calcium lanthanum sulfide (I-42d, No. 122) by r²SCAN → lowest optical phonon frequency at Γ (imaginary shown as negative) 80.86 1/cm, mean electronic dielectric constant ε_∞ 6.635, long-wavelength index of refraction (isotropic average) 2.576, birefringence (n_e − n_o) 0.015 [experimental value: CaLa2S4 (I-43d): refractive index 2.6 (single crystal, long-wavelength electronic limit n_inf, extrapolated)]
SiGe (Pmma, No. 51), -1% equibiaxial strain in (100) by GFN1-xTB (tight binding) → lowest optical phonon frequency at Γ (imaginary shown as negative) 77.63 1/cm
Sn3S2Se (I4/mmm, No. 139), fixed Pb3S2Se cell by PBEsol → lowest optical phonon frequency at Γ (imaginary shown as negative) -83.48 1/cm
ZnCu (Pmma, No. 51) by BLYP → lowest optical phonon frequency at Γ (imaginary shown as negative) 85.36 1/cm
Cu6ZnGe (P-6m2, No. 187) by PET-OMAD-S (machine-learned potential) → lowest optical phonon frequency at Γ (imaginary shown as negative) 98.02 1/cm
HgZnTe2 (P-4m2, No. 115), -1.5% equibiaxial strain in (110) by PBE → lowest optical phonon frequency at Γ (imaginary shown as negative) 27.66 1/cm
Zr2CoCu (Pm) by PBEsol → lowest optical phonon frequency at Γ (imaginary shown as negative) 119.2 1/cm
BiInN2 (P4/mmm, No. 123) by PET-MAD-S 1.6 (machine-learned potential) → lowest optical phonon frequency at Γ (imaginary shown as negative) -159.4 1/cm
hexagonal close-packed rhodium metal, under uniaxial strain of +2.4% in the [11-20] direction, other dimensions fixed by GFN1-xTB (tight binding) → lowest optical phonon frequency at Γ (imaginary shown as negative) 85.05 1/cm
TiSe2O6 (P21/c, No. 14), -1.5% equibiaxial strain in (100) by PBE → lowest optical phonon frequency at Γ (imaginary shown as negative) 28.59 1/cm
In3GaN4 (Pm, No. 6), +3.6% [010]/[100] shear strain by CHGNet 0.3.0 (machine-learned potential) → lowest optical phonon frequency at Γ (imaginary shown as negative) 69.39 1/cm
2H-tungsten diselenide, -1.2% equibiaxial strain in (0001) by PBE+D3(BJ) → lowest optical phonon frequency at Γ (imaginary shown as negative) 27.81 1/cm, mean electronic dielectric constant ε_∞ 13.08
SnGe11 (P3m1, No. 156) by PET-OMAD-S (machine-learned potential) → lowest optical phonon frequency at Γ (imaginary shown as negative) 31.97 1/cm
Li3Os3PdO8 (R-3m, No. 166) by PET-OMat-S (machine-learned potential) → lowest optical phonon frequency at Γ (imaginary shown as negative) -136.8 1/cm
Ni3Cu3InBi (Pm, No. 6) by SevenNet-l3i5 (machine-learned potential) (remark: doubtful: it relaxed to a cell whose proportions differ from the given one's by over 8%) → lowest optical phonon frequency at Γ (imaginary shown as negative) 37.04 1/cm
w-boron nitride (P63mc, No. 186), +1% uniaxial strain parallel to [0001] by PBE+D3(BJ) → lowest optical phonon frequency at Γ (imaginary shown as negative) 472.1 1/cm, mean electronic dielectric constant ε_∞ 4.623 [experimental value: unstrained BN (cubic): electronic permittivity 4.5 (polycrystal, 298 K, hot-pressed compact of crystallites, infrared reflectivity oscillator analysis)]
hexagonal WC (P-6m2), -1% biaxial strain in the (0001) plane by PET-OMat-S (machine-learned potential) → lowest optical phonon frequency at Γ (imaginary shown as negative) 579.4 1/cm
InBPAs (Pmm2) by r²SCAN → lowest optical phonon frequency at Γ (imaginary shown as negative) 92.27 1/cm
Cs2SnGeCl6 (P4/mmm, No. 123) by MACE-MPA-0 (machine-learned potential) → lowest optical phonon frequency at Γ (imaginary shown as negative) -155.1 1/cm
TaNbC2 (P-6m2, No. 187), +0.8% equibiaxial strain in (0001) by LDA → lowest optical phonon frequency at Γ (imaginary shown as negative) 208.2 1/cm
Ta4Co7Ag (C2/m, No. 12) by PET-OMat-S (machine-learned potential) → lowest optical phonon frequency at Γ (imaginary shown as negative) -69.20 1/cm
FePtPdNi (Pmmm, No. 47) by EAM (force field) → lowest optical phonon frequency at Γ (imaginary shown as negative) 117.5 1/cm
Pb3ZrHf2O9 (Pmm2, No. 25) by SevenNet-l3i5 (machine-learned potential) → lowest optical phonon frequency at Γ (imaginary shown as negative) -49.19 1/cm
LiGaMo2O8 (P-1, No. 2), -3.6% biaxial strain parallel to (010), zero out-of-plane strain by r²SCAN → lowest optical phonon frequency at Γ (imaginary shown as negative) 75.67 1/cm, mean electronic dielectric constant ε_∞ 3.769, long-wavelength index of refraction (isotropic average) 1.942